Computed values

With GFN1-xTB (tight binding), we obtain for tetragonal CSi5N8 (I-4) (-1% [001] uniaxial strain) a reciprocal of the direction-averaged inverse hole effective mass of 2.366 m_e, a total energy per atom referenced to zero strain of 0.686 meV per atom and a uniaxial stress (+ tensile, − compressive) of -2.367 GPa.
With rev-vdW-DF2, we obtain for hexagonal ordered Sn0.25Ge0.75Br2 (P-6m2) a density ρ of 4.129 g/cm³, an average nearest-neighbor distance ⟨d_NN⟩ of 2.902 Å, a lattice parameter along the a axis of 3.922 Å, a lattice constant c of 29.46 Å and a mean distance d_avg of the 3 nearest atoms from the Br site of 2.902 Å.
With RPBE, we obtain for ScBi2AlO6 (R3) (remark: doubtful: it includes the strain energy of another functional's geometry) a heat of formation of -2.0 eV per atom.
With HSE06, we obtain for orthorhombic ordered CsAuBr1.5Cl1.5 (Fmm2) a theoretical smallest direct gap of 0.823 eV.